{"formula": "InGaZnO4 (amorphous, quench rate = 3 K/ps)", "case": "quenched sample no. 5, free of defects", "xc": "LAK ΔSCF on r2SCAN geometries", "remark": "such values missed their lab check; a learned potential made the glass", "change in the average core-level separation Eb(O 1s) − Eb(In 3d) compared with the In2O3 crystal [eV]": 0.18, "change in the mean core-level separation Eb(O 1s) − Eb(Ga 2p) compared with the β-Ga2O3 crystal [eV]": -0.20, "change in the average core-level separation Eb(O 1s) − Eb(Zn 2p) compared with the ZnO crystal [eV]": -0.13}